We ran PBEsol ΔSCF on r2SCAN+rVV10 geometries on a surface N atom (bonded to 2 H and Si, and to Zr of the adsorbate; 0.2 Å above the adsorbate-free surface's top heavy atom) beside the adsorbed product of the step N-H* + Zr(NEtMe)4 → N-Zr(NEtMe)3* + HNEtMe on β-Si3N4(0001) with 6.0 NH2 and 6.0 NH per nm² (coverage 0.67 per nm²) (remark: its lab check passed, but had no case like this; the product may have lower forms) and found that its BE(N 1s) relative to E<sub>vac</sub> of the surface prior to adsorption (single-line experimental calibration) is 402.46 eV and its N 1s chemical shift referenced to the substrate's own N 1s line is 1.91 eV. We ran HSE06 on r2SCAN geometries on an O atom (bonded to 1 In, 1 Ga and 1 Zn; 3.02 Å from the defect) at interstitial H (charge +1; as a hydroxyl; nearest metals Zn at 2.4 Å, In at 2.5 Å, Zn at 2.7 Å, In at 2.7 Å and Ga at 3.0 Å) in amorphous oxide with a metal composition of In:Ga:Zn = 2:1:3 (remark: such values missed their lab check; a learned potential made the glass; includes a lasting rearrangement of the glass) and found that its ¹⁷O quadrupolar coupling constant C_Q is 5.22 MHz. We ran ωB97M-V/C-PCM//B3LYP-D4 on the aqueous cleavage of the Si-H bond of Si-H on the dimer of a nine-atom cage cut from Si(100) and capped with H (a cluster model of silicon) by F⁻ with NH4⁺ (3 additional explicit water molecules, 1 M preassociated etchant, associative pathway) (remark: this method missed its lab check) and found that its free energy of activation ΔG<sub>act</sub> (25 °C, max. rise from reactants or any prior minimum) is 121.4 kJ/mol and its lg(k/s⁻¹) per bond from Eyring theory at 25 °C and c(preassociated etchant) = 1 mol/L is -8.5. When the etch step *Zn + *OH + HBr(g) → *Zn-Br + H2O(g) (HBr turning OH into H2O; once the site has reacted with 1 HBr) on bare WZ ZnO (10-10) surface (A<sub>cell</sub> = 1.34 nm²) is calculated with rev-vdW-DF2//r2SCAN+rVV10 (remark: not checked against measurements), the E(separated products) − E(separated reactants) is -0.35 eV. We ran r2SCAN on Cl bound to the V vacancy in hexagonal vanadium(III) nitride in P-6m2 (Cl coordination: 6 N + 3 V) and found that its ħω_min of the three Cl normal modes (frozen host) is 24 meV, its second-lowest of the three local vibrational mode energies of Cl (host atoms fixed) is 32 meV and its highest vibrational mode energy ħω of Cl (host atoms fixed) is 36 meV. When an O atom (in a molecule with no bond to the surface; bonded to H and C; donating an H bond to O) of intact adsorbed CF3COOH on α-cristobalite SiO<sub>2</sub>(101) slab terminated by 2.4 Me3SiO and 2.4 OH groups per nm² of surface (surface concentration Γ = 0.61 nm⁻²) is calculated with HSE06 ΔSCF on r2SCAN+rVV10 geometries (remark: not checked against measurements; one of several forms of this termination; at best metastable, as a reacted form is lower), the XPS chemical shift of O 1s vs. O bonded to H and C in the free CF<sub>3</sub>COOH molecule is -2.10 eV. When an O atom (bonded to 1 In and 2 Ga; 3.42 Å from the defect) at interstitial H (charge +1; as a hydroxyl; nearest metals Ga at 2.5 Å, Ga at 2.6 Å, Ga at 2.6 Å, Zn at 2.7 Å and In at 2.8 Å) in amorphous In-Ga-Zn oxide (In:Ga:Zn = 2:3:1) is calculated with LAK on r2SCAN geometries (remark: such values missed their lab check; a learned potential made the glass), the ¹⁷O quadrupolar coupling constant C_Q is 4.20 MHz. We ran HISS on vacant N site near the boundary between HfO<sub>2</sub> and GaN(0001) (1.5 Å into the GaN from interface 1, the Ga face, (0001), of GaN against HfO2, total charge +1, reaction: the N vacancy + H2 → 2 H on its cations) (remark: one path at one site in one model; a doubtful saddle; may include a change elsewhere in the stack; no saddle lies above both ends; more than one step, with one saddle converged; the path dips below its end; not checked against measurements) and found that its backward barrier is 2.11 eV. We ran r2SCAN+rVV10 on the band of the bend of OH bonded to Ga (5 modes per cell) at the reacting site before the step O-H* + MoO2Cl2 → O-MoO2Cl* + HCl on GaAs(110) slab with a single H adsorbed on every top-layer As and a single OH on every top-layer Ga (1.4 nm² per periodic cell) (remark: not checked against measurements) and found that its out-of-plane IR intensity per cell is 90 km/mol. When the reaction Al(N(CH3)2)F* → Al(N(CH3)2)* + F* on Al-terminated NiAl(100) is calculated with RPBE//rev-vdW-DF2 (remark: this method puts whole depositions too far uphill), the reaction energy with each species adsorbed separately is 0.08 eV. We ran PBEsol ΔSCF on r2SCAN+rVV10 geometries on a Cl atom (in AlCl2; bonded to Al, and to Cu of the surface) of the adsorbed product of the step AlCl3 → AlCl2* + Cl* on adsorbate-free Cu (111) facet (surface concentration Γ = 1.14 nm⁻²) (remark: not checked against measurements; the product may have lower forms) and found that its Cl 2p3/2 binding energy shift relative to Cl bonded to Al in gas-phase AlCl<sub>3</sub> (work function of the adsorbate-free surface added) is -2.99 eV. We ran RPBE//rev-vdW-DF2 on the reaction Ir(C2H4)2(Cp)* + O* → Ir(C2H4)2* + cyclo[CH(O)CHCHCHCH]* on Ir(211) (remark: an adsorbate's ring lies on the surface, and has nearly left its metal; the barrier may be far too high, as the path may not begin at the reactant's lowest pose; only an estimate, as no saddle converged) and found that its activation energy relative to the separately adsorbed reactants is 2.07 eV. We ran DD-PBE0 on an O vacancy holding one H in amorphous Sn-Zn oxide (Sn:Zn = 1:2) (mean across sites) (remark: a learned potential made the glass; not checked against measurements; leaves out levels buried in the valence band, so may be too shallow; some of its traps are shallow in r2SCAN, and may ionise in a larger cell) and found that its occupied Kohn–Sham defect level relative to the CBM, q = -1 is -1.84 eV. We ran rev-vdW-DF2 on Co/Si-terminated CoSi(100) with one Si atom 0.6 Å below the surface replaced by Pd (remark: this method missed its lab check on pure metals) and found that its segregation energy relative to the equivalent site 4.4 Å below the surface (negative if this site is favored) is -0.49 eV. We ran r2SCAN on r2SCAN+rVV10 geometries on a C atom (in C4H11NSi; bonded to 2 H, N and C) of reacted SiH3(NEt2) (split into C4H11NSi (on Mo) and 2 × H (on Mo)) on adsorbate-free Mo (110) facet (surface concentration Γ = 0.89 nm⁻²) (remark: other products may be lower) and found that its ground-state Bader charge of C is 0.33 e, its atoms-in-molecules (AIM) charge on C with the core vacancy present and its charge counted is -0.76 e and its number of electrons gained by the adsorbate on core-hole formation from Bader analysis, which overestimates the charge transfer is 0.59. When one triplet O2 molecule in La<sub>2</sub>Si<sub>2</sub>O<sub>7</sub> in non-crystalline form (at one cell's bottleneck, in a ring of 2 La, 2 Si and 4 O atoms, centred 2 Å from the nearest atom of the undisturbed glass, closest contact O to O 2.37 Å) is calculated with r2SCAN+rVV10 (remark: a learned potential made the glass; bonds of the glass change; the search can miss sites where the gas takes an electron or reacts; a lower path may be missing), the length of the jump through the saddle point is 2.7 Å, the maximum displacement of any glass atom between the initial and final states of the hop is 0.4 Å, the diffusion barrier of that individual hop from its less stable site, with coarser settings is 0.09 eV and the energy barrier for that single jump from its lower-energy side at coarser settings is 0.59 eV. When bromine loss from adsorbed SiBr<sub>2</sub>CH<sub>3</sub> (SiBr<sub>2</sub>CH<sub>3</sub>* → SiBrCH<sub>3</sub>* + Br*) on the Si/Ti-terminated C54-TiSi<sub>2</sub>(131) slab with bulk axes a < b < c is calculated with harmonic transition-state theory on rev-vdW-DF2 (remark: this method missed its lab check on barriers), the base-10 logarithm of the forward reaction rate constant in s⁻¹ at 200 °C is 12.4, the base-10 logarithm of the forward reaction rate constant in s⁻¹ at 300 °C is 12.4, the base-10 logarithm of the forward reaction rate constant in s⁻¹ at 400 °C is 12.5 and the base-10 logarithm of the per-site reverse rate constant in s⁻¹ at 300 °C and unit coverages is 9.2. We ran B3LYP-D4/C-PCM on the first transition state in the aqueous cleavage of the Si-O bond of Si(OH)3-OH by H3PO4 (6 further explicit waters, etchant at 1 mol/L, associative path; at this point: Si-O forms) and found that its r(Si–O_leaving) is 1.669 Å, its imaginary frequency magnitude is 117 cm⁻¹, its Si-O distance (forming bond) is 2.178 Å and its angle θ between the incipient bond and the bond to the leaving group (LG) is 80 °. We ran r2SCAN on a Ga atom (bonded to 4 O; 3.85 Å from the defect) at an O vacancy (charge +2; the missing O was bonded to 1 In and 1 Ga; nearest metals In at 2.3 Å, Zn at 2.9 Å, Ga at 3.1 Å, In at 3.2 Å and In at 3.3 Å) in amorphous InGaZnO4 (cooled at 3 K/ps) (remark: not checked against measurements; a learned potential made the glass; includes a lasting rearrangement of the glass; without the cell's charged background, about 0.2 eV higher per unit of positive charge; with the core hole its sign may differ) and found that its initial-state ΔBE(Ga 1s) vs. the Ga mean in the defect-free film is 0.38 eV and its initial-state ΔBE(Ga 1s) vs. the same atom without the defect is 0.11 eV. When a carbon dopant on an oxygen site neighboring a scandium dopant on a hafnium site in monoclinic hafnium dioxide in P2<sub>1</sub>/c (charge 0, spin 1/2, on the O site with 3 Hf at a mean 2.08 Å, about C1 symmetry, nucleus: C with 1 O at 1.39 Å, 2 Hf at 2.25 to 2.49 Å and 1 Sc at 2.29 Å, part of the defect and with the most spin) is calculated with HSE06, the smallest-magnitude principal value of the ¹³C hyperfine tensor is -1.14 MHz, the principal ¹³C hyperfine coupling constant of intermediate magnitude is 8.45 MHz, the ¹³C hyperfine principal value A<sub>zz</sub> (largest in magnitude) is 183 MHz and the core-polarization contribution to the ¹³C isotropic hyperfine coupling constant is -70.6 MHz. When a single Br atom on a pristine freestanding 1H-WS<sub>2</sub> monolayer is calculated with HSE06-D3(BJ) on r2SCAN+rVV10 geometries (remark: r2SCAN+rVV10 missed the one such barrier measured; bonds of the sheet break open; new bonds form within the sheet; partly strain, at r2SCAN+rVV10's lattice constant), the energy of the membrane-crossing transition state relative to the separated atom and sheet is 8.69 eV and the relative energy at the transition state for passing through the sheet (reference ½ Br<sub>2</sub>) is 9.84 eV. When a carbon dopant on a boron site neighboring a magnesium dopant on a boron site in zinc-blende boron nitride (C1-symmetric defect with net charge -2) is calculated with r2SCAN, the average distance between the defect C atom and 2 neighboring N atoms is 1.429 Å and the total spin magnetic moment is 0 μ_B. When the O atom (of those within 4 Å) whose 1s level changes most at an O vacancy holding two H (charge 0) in amorphous In-Ga-Zn oxide (In:Ga:Zn = 4:2:3) is calculated with HSE06 ΔSCF on r2SCAN geometries (remark: not checked against measurements; a learned potential made the glass), the mean shift in O 1s core-electron binding energy (ΔCEBE) across 6 sites, measured from the oxygen average in the defect-free film is -0.46 eV, the O 1s chemical shift with respect to the average O 1s binding energy in the defect-free film, lowest of 6 sites is -0.74 eV, the highest of 6 site-resolved oxygen 1s binding-energy shifts, with the oxygen mean in the defect-free film taken as zero is 0.04 eV and the intersite spread in the chemical shift of the O 1s photoelectron binding energy (1σ, 6 sites) is 0.31 eV. When the reaction Cl* → Cl(g) (desorption of a radical) at a surface In atom on otherwise clean InAs(110) (a neighbouring As bears nothing, 1.57 nm² cell) is calculated with r2SCAN+rVV10 (remark: not checked against measurements), the E<sub>des</sub> is 2.53 eV.